Calculations on an ordered monolayer of the phosphonic acid C12H27O3P (R-PO(OH)2 → RPO3H* + ½ H2, R = dodecyl) on bare WC(0001), ending in W (coverage 4.55 molecules nm⁻², 1 per surface cell) with rev-vdW-DF2 (remark: this kind of calculation missed its lab check) yield a SAM thickness (uncoated surface's top atom to molecules' top atom, H atoms excluded) of 15.3 Å.
Calculations on an ordered monolayer of the carboxylic acid C5H10O2 (R-COOH → RCOO* + ½ H2, R = butyl) on bare Re(0001) (3.81 molecules per nm², 1 per cell) with rev-vdW-DF2 (remark: this kind of calculation missed its lab check) yield a SAM thickness (uncoated surface's top atom to molecules' top atom, H atoms excluded) of 5.2 Å.
Calculations on an ordered monolayer of the carboxylic acid C7H5F9O2 (R-COOH → RCOO* + H*, R = 1H,1H,2H,2H-perfluorohexyl, H* on a surface anion) on adsorbate-free AlN(10-10) (coverage 3.24 molecules nm⁻², 1 per surface cell) with rev-vdW-DF2 (remark: this kind of calculation missed its lab check) yield a SAM thickness (uncoated surface's top atom to molecules' top atom, H atoms excluded) of 8.8 Å.
With rev-vdW-DF2, we obtain for an ordered monolayer of the phosphonic acid C18H39O3P (R-PO(OH)2 → RPO3* + H2, R = octadecyl) on bare Ni(111) (3.21 molecules per nm², 1 per cell) (remark: this kind of calculation missed its lab check) a SAM thickness (uncoated surface's top atom to molecules' top atom, H atoms excluded) of 15.7 Å.